AgAlGeO₄ in I-4, #82; DFT-r2SCAN; elastic modulus c16 2.1 GPa